Calculated properties

At the OFR2 level, W<sub>3</sub>Se<sub>2</sub> (I4/mmm, #139) shows a near-Fermi-level density of states (DOS, window half-width ≈ 0.4 eV) of 0.732 states/eV per atom. According to HISS, Nb<sub>2</sub>RuPd<sub>5</sub> (Pbam, #55) has a near-Fermi-level density of states (DOS, window half-width ≈ 0.4 eV) of 0.377 states/eV per atom. According to HSE06+D3, a freestanding sheet of Sn<sub>3</sub>S<sub>3</sub>Se<sub>2</sub>Te (Cm, #8) (layer count 1) has a mean nearest-neighbour distance of 2.639 Å, an out-of-plane distance between the outermost atoms of 3.298 Å, a unit-cell parameter a of 3.784 Å and a b-axis lattice constant of 19.58 Å. At the r2SCAN level, a neutral silicon vacancy (V<sub>Si</sub>) (site 2 of 6) in SnSi<sub>6</sub> (C2/m, #12) (42 atoms/cell) shows a mean outward relaxation of the nearest neighbours around the defect of -0.235 Å and a maximum host-atom displacement Δr<sub>max</sub> of 0.449 Å. At the HSE06 level, substitutional antimony on the selenium site (Sb<sub>Se</sub>) in a sheet of Nb<sub>2</sub>WS<sub>4</sub>Se<sub>2</sub> (site fraction 1/8) (remark: doubtful) shows a work function φ of 6.02 eV. At the r2SCAN level, a neutral Cu vacancy in Ni2CuAl3 (P21/m) (24-atom cell) shows a near-Fermi-level density of states (DOS, window half-width ≈ 0.4 eV) of 0.307 states/eV per atom. At the r2SCAN level, Mg2Y2Pd8SnPb3 (Cm) shows a formation enthalpy of -0.64 eV per atom. At the PBEsol level, a (101)-oriented surface of Mg<sub>3</sub>AuAg<sub>2</sub> (P4/mmm, #123) (film thickness 9.3 Å) shows a near-Fermi-level density of states (DOS, window half-width ≈ 0.2 eV) of 0.361 states/eV per atom. According to HSE06, substitutional silver on the cadmium site (Ag<sub>Cd</sub>) (site 5 of 7) in Cd<sub>7</sub>Se<sub>6</sub>Te (R3m, #160) (site fraction 1/21) has a substitutional energy of 2.17 eV. According to PET-MAD-S 1.6 (machine-learned potential), substitutional bromine on the selenium site (Br<sub>Se</sub>) (site 6 of 8) in a sheet of HfPt<sub>4</sub>S<sub>2</sub>Se<sub>8</sub> (site fraction 1/16) (remark: doubtful: the cells may differ in a second way, such as a distortion that only some of them made, so their differences needn't come from the stated change) has a substitutional energy of 0.16 eV. At the HSE12 level, a (010)-oriented surface of LiC<sub>2</sub>HO<sub>2</sub> (P-1, #2) (film thickness 9.4 Å) shows a theoretical bandgap of 5.12 eV. According to LDA, HfWSi (Pnma) has a near-Fermi-level density of states (DOS, window half-width ≈ 0.4 eV) of 0.403 states/eV per atom.